DFT results

Q: What does r2SCAN+rVV10 give for Ta$_8$TiTe (space group P4/nmm)?
A: The formation energy is -0.1 eV/atom.

Q: What does DFT-HSE06 give for GaCu$_2$TlSe$_4$ (space group I-42m)?
A: The volume is 24 Å³/atom.

Q: What does DFT-r2SCAN give for KTaV2O8 (space group R-3) (no spin)?
A: The formation energy is -2.7 eV/atom.

Task: estimate the DFT-HSE06 result for ordered FeSe$_{0.5}$S$_{1.5}$ (space group P2$_1$).
Answer: theoretical band gap 1.9 eV

Task: estimate the r2SCAN+rVV10 result for Bi$_2$AcO$_4$I (space group P4/mmm).
Answer: net magnetic moment 0.0 μB/atom

Q: What does DFT-PBE give for TlNaK$_2$As$_2$ (space group Ibam)?
A: The formation energy is -0.4 eV/atom.

Q: What does DFT-r2SCAN give for MnThSi (space group P4/nmm)?
A: The largest atomic moment is 3.50 μB, the magnetisation is 0.00 T, the size of the spin polarisation at Fermi level is 0.0 % and the lead of parallel spins over the best other order is -144.5 meV per magnetic atom.

Task: estimate the DFT-PBE result for Al$_2$SiC$_3$ (space group P6$_3$mc).
Answer: volume 11 Å³/atom